{"compound": "gaseous RhBr(CO)3", "system": "name: bromotricarbonylrhodium", "method": "binary-encounter-Bethe (BEB) theory on G0W0 levels//ωB97X-D3(BJ)", "remark": "not checked against measurements", "Maxwellian EII rate coefficient at kT_e = 2 eV [m³/s]": 7.1e-16, "Maxwellian EII rate coefficient at kT_e = 3 eV [m³/s]": 5e-15, "Maxwellian EII rate coefficient at kT_e = 5 eV [m³/s]": 2.8e-14, "Maxwellian EII rate coefficient at kT_e = 10 eV [m³/s]": 1.4e-13}